Ba2P (Fd-3m, no. 227) | r2SCAN+D3(BJ)-ATM+SOC | heat of formation: -1.02 eV per atom
CrRh3 (Pm-3m, no. 221), Ga replacing Rh, on 1 of 24 sublattice sites | r²SCAN (remark: doubtful: a reported test of magnetic order or of stability may not show what is said of it) | total spin moment per cell: 13.93 μ_B
Rh4Ni (I4/m) | rev-vdW-DF2 (remark: doubtful: it includes the strain energy of another functional's geometry) | heat of formation: 0.02 eV per atom
Sc2ZrAlC (P4/mmm, no. 123) | PET-OMAD-S (machine-learned potential) | bulk elastic modulus: 109 GPa
Ba2Sc2O5 (P4/mmm, no. 123), Sr replacing Ba (8-fold site), on 1 of 8 sublattice sites | GGA-PBEsol | calculated widest gap in the density of states around E_F: 1.652 eV | calculated HOMO-LUMO energy gap ΔE_HL: 1.652 eV
Nb7Rh (R-3m), neutral H interstitial, 32-atom cell, Nb-rich | r2SCAN+SOC (remark: doubtful: it includes the strain energy of another functional's geometry) | formation enthalpy: -0.21 eV
In5AlAs6 (R3, no. 146) | HSE | calculated band gap: 0.83 eV
TaNb2N3 (Imm2, no. 44), W replacing Nb (site 2 of 2), on 1 of 8 sublattice sites | GGA-PBEsol | energy of substitution: 1.61 eV
ordered GaTe0.375Se0.625 (Cm, no. 8), free-standing 2D crystal, 2 ML | LDA (remark: doubtful) | E_vac − E_VBM: 5.52 eV
CsAuH3(100) surface (I4/mmm, no. 139), thickness t = 12.5 Å | PET-MAD-S 1.6 (machine-learned potential) | surface energy σ: 0.20 J/m2
Zn2PSb3 (Cmc21) | PET-OMAD-S (machine-learned potential) | heat of formation: 0.07 eV per atom
TaNb11(001) surface (Immm, no. 71), thickness t = 4.9 Å | r²SCAN | mean nearest-neighbour (NN) spacing: 2.738 Å | height difference between the highest and lowest nuclei in the film: 2.901 Å | shortest interatomic contact: 2.735 Å
IrAsTe (P213) | MACE-MPA-0 (machine-learned potential) | heat of formation: -0.43 eV per atom
IrRh3 (Pm-3m, no. 221) | GGA-PBEsol | density of states within about 0.4 eV of the Fermi energy: 1.241 states/eV per atom
ZnMoN2 (P63/mmc, no. 194) | MACE-MPA-0 (machine-learned potential) | lowest zone-center optical phonon frequency (negative if imaginary): -42.45 cm^-1
CaScSb (I4/mmm) | GGA-PBEsol | V/N: 26.6 Å³ per atom
TiNiCuAl(110) surface (F-43m, no. 216), thickness t = 4.2 Å | HSE (remark: doubtful: it includes the strain energy of another functional's geometry) | surface energy σ: 1.95 J/m2
HfV2SnS8 (Pm), sheet, 1 layer | r2SCAN+D3(BJ) | magnetization M: 0.17 μ_B/atom
Be12Nb (I4/mmm), neutral Be vacancy (14-fold site), 52-atom cell | GGA-PBEsol | density of states within about 0.4 eV of the Fermi energy: 0.224 states/eV per atom
HfTa5W6 (Immm, no. 71) | HISS | density of states within about 0.4 eV of the Fermi energy: 0.739 states/eV per atom
Hf2CrN3 (Immm, no. 71) | r2SCAN+rVV10 | magnetization M: 0.43 μ_B/atom
LaPtCu4 (F-43m, no. 216), Zn replacing Pt, on 1 of 4 sublattice sites | rev-vdW-DF2 | density of states within about 0.4 eV of the Fermi energy: 0.443 states/eV per atom
HfTa3Si2 (Fmm2) | TASK | density of states within about 0.2 eV of the Fermi energy: 0.484 states/eV per atom
Ti2CrMoC4 (P-1), neutral Ti-on-Cr antisite, 32-atom cell | r²SCAN | mean outward relaxation of the nearest neighbours around the defect: 0.015 Å | maximum displacement of a host atom from its unrelaxed position: 0.042 Å
HfNi6Zn (P-6m2, no. 187) | HSE (remark: doubtful) | Voigt–Reuss–Hill shear modulus: 53.31 GPa | E_VRH: 144.4 GPa | c11: 232.6 GPa | c12: 159.6 GPa | c13: 100.5 GPa | c33: 299.0 GPa
Pt2Al (Pnma), (100) surface, 5.4 Å film | GGA-PBEsol (remark: doubtful: this method may have relaxed the cell to another structure than the given one) | density of states within about 0.2 eV of the Fermi energy: 0.632 states/eV per atom
Ni2VPO7 (Cm, no. 8), Pd replacing Ni, on 1 of 6 sublattice sites | HSE | highest spin moment of any atom: 1.768 μ_B
Li2LaYTe4 (P2/m, no. 10), neutral Li on the Y site, pure-element reservoirs, 32-atom supercell | PET-OMat-S (machine-learned potential) | formation enthalpy: 3.46 eV
Sr2CaI6, free-standing 2D crystal | HISS | calculated widest gap in the density of states around E_F: 5.714 eV | calculated HOMO-LUMO energy gap ΔE_HL: 5.714 eV
hafnium(IV) nitride (Hf3N4) (R-3m, no. 166), (10-11) surface plane, thickness t = 14.6 Å | HSE03 | electron affinity: 4.04 eV
LaY3Po4 (Pm-3m, no. 221) | r2SCAN+SOC | density of states within about 0.4 eV of the Fermi energy: 0.716 states/eV per atom
Cs2Li2TiO4 (P-1, no. 2), neutral O vacancy (site 2 of 4), pure-element reservoirs, 36-atom supercell | r2SCAN+D3(BJ)-ATM (remark: doubtful: it includes the strain energy of another functional's geometry) | formation enthalpy: 6.23 eV